Computed values

* tetragonal Hf₅Si₄ (P4₁2₁2): PBEsol cell volume per atom 17.4 Å^3/atom